First-principles data

* OH/H-terminated Si(100)-(2×1) (one of each per dimer, all OH on the same side of the dimer row), band of the symmetric C-H stretch of CH3 bonded to N (3 modes per cell) at the reacting site after the step O-H* + Hf(NEtMe)4 → O-Hf(NEtMe)3* + HNEtMe, cell covering 1.2 square nanometres: GGA-PBEsol (remark: the product may have lower forms) intensity-weighted ⟨ν̃_harm⟩ 2869 cm^-1
* OH-terminated amorphous SiO₂ (4.1 OH nm⁻²), loss peak (mostly the bend of OH bonded to Si) in the infrared difference spectrum (after less before, reacting groups only, field normal to the surface, 20 cm-1 line width) of the step O-H* + O-SiMe2(NMe2)* → (O)2SiMe2* + HNMe2 (earlier: SiMe2(NMe2)2 binds at O-H and loses NMe2 as HNMe2), cell covering 1.5 square nanometres: r²SCAN+rVV10 (remark: such values missed their lab check in r2SCAN+rVV10; one small patch, and a learned potential made the glass; the product may have lower forms) wave number (harmonic) 1108 cm^-1